| Compound | Symmetry | System | observed | Method | Remark | Work function [eV] |
|---|---|---|---|---|---|---|
| HfZrCN | P4/mmm | (110) surface, 9.2 Å film | - | DFT (PBE) | - | 3.00 |
| silicon carbide (SiC) | P3m1, trigonal | (11-20) surface, d_slab = 9.3 Å | SiC (phase not stated): work function = 3.5 eV (apparent (Richardson) work function, thermionic emission) | r2SCAN meta-GGA | - | 4.84 |
| rock-salt lutetium nitride | - | (001) surface, d_slab = 11.9 Å | - | DFT (PBE) | - | 3.14 |
| HfN₂Zr | P-6m2, hexagonal | (11-20) surface, d_slab = 7.9 Å | - | DFT (PBE) | - | 3.77 |
| ScNbC2 | R-3m | (11-20) surface, 9.6 Å film | - | DFT (PBE) | - | 3.45 |
| nickel (Ni) | Fm-3m, cubic | (001) surface, d_slab = 13.9 Å | work function = 5.22 eV ((001) face) | DFT (PBE) | - | 4.93 |
| P₄Ta | P4/mmm, tetragonal | (101) surface, d_slab = 8.1 Å | - | DFT (PBEsol) | - | 4.68 |
| dicalcium nitride (Ca₂N) | - | thin film exposing the (11-20) face, t ≈ 9 Å, outermost Ca atoms replaced with Mg | - | DFT (PBEsol) | - | 3.27 |
| Ag₃Au | R-3m, rhombohedral | (11-20) surface, d_slab = 8.6 Å | - | BLYP | - | 3.91 |
| S₄TaW | Cm, monoclinic | freestanding sheet, N = 2 layers | - | r2SCAN+rVV10 | - | 6.04 |
| C₂TaTi | P4/mmm, tetragonal | (110) surface, d_slab = 4.4 Å | - | DFT (PBE) | - | 3.43 |
| ZrSnS2Se2 | P2/m | sheet, 1 layer | - | DFT (PBEsol) | doubtful | 6.16 |
| HfZr | P-6m2, hexagonal | (11-20) surface, d_slab = 6.3 Å | - | PW91 | - | 3.14 |
| AgAlNi | I4mm, tetragonal | (110) surface, d_slab = 6.4 Å | - | DFT (PBE) | - | 4.55 |
| IrRh₅ | - | thin film exposing the (100) face, approximately 13 Å thick, {111} in cubic notation, with copper replacing the outermost rhodium | - | DFT-LDA | - | 5.13 |
| Hf₂S₃Te₃ | - | freestanding sheet, +1% in-plane biaxial strain | - | r2SCAN+D3(BJ)-ATM | - | 4.49 |
| B19 PdTi | Pmma, orthorhombic | (001) surface, d_slab = 9.8 Å | - | r2SCAN meta-GGA | - | 4.01 |
| B1 niobium carbide | - | (001) surface, d_slab = 11.1 Å | NbC (Fm-3m): work function = 4.02 eV (298 K) | DFT (PBE) | - | 3.67 |
| CHf₂N₂Ti | P3m1, trigonal | (11-20) surface, d_slab = 9.5 Å | - | r2SCAN meta-GGA | - | 3.24 |
| BiSbTe₃ | - | neutral Te_Sb defect in a sheet, calculated in a cell of 20 atoms | - | PBE+D3(BJ) | - | 4.39 |
| CoNi₂Si₆ | Immm, orthorhombic | (001) surface, d_slab = 11.3 Å | - | DFT (PBEsol) | - | 4.91 |
| Li3LaBi2 | - | (10-10) film, about 12 Å thick, with In for the outermost Li | - | RPBE | - | 4.06 |
| B₂ScTa | Pmn2₁, orthorhombic | (110) surface, d_slab = 8.4 Å | - | DFT (PBE) | - | 3.75 |
| C₂SiV | P3m1, trigonal | (11-20) surface, d_slab = 6.3 Å | - | DFT (PBE) | - | 4.36 |